| Formula | System | Method | Remark | Energy of the segregated solute minus that at its most stable site in bulk Mo [eV] |
|---|---|---|---|---|
| diffusion of H along the Σ3 (112) symmetric tilt grain boundary with a [1-10] tilt axis in bcc Mo | - | RPBE | the same calculation in r2SCAN missed its lab check | -0.52 |
| Cl diffusion along the coincidence-site-lattice interface between Mo(110) and N-terminated WC-structured TaN(0001) | 15:14 coincidence cell, rotation angle 0.4°, TaN strained by 1.4% and -0.7% | RPBE | the same calculation in r2SCAN missed its lab check; an idealized interface | -1.34 |